Computed values

r²SCAN molecular dynamics run on Si0.5Ge0.5(100)-(2×1) with one H on each dimer atom, then H replaced by Cl at 6.5 per nm², recoil ejection of SiCl from the surface, SiCl launched as a whole with 7.543 eV along the outward normal, its Si having 3 bonds to surface Ge and lying 2.03 Å below the outermost atom, 1.22 nm² surface cell, T = 0 K, single trajectory finished: maximum restoring force on SiCl = 4.25 eV/Å, SiCl displacement along the outward normal at peak force = 1.07 Å, SiCl desorption angle, measured from the normal as it comes clear = 20 degrees, lateral kinetic energy of SiCl as it clears the surface = 0.09 eV, rovibrational kinetic energy of SiCl as it clears the surface = 0.13 eV, kinetic energy E_k of the slab as the SiCl comes free of the surface = 0.59 eV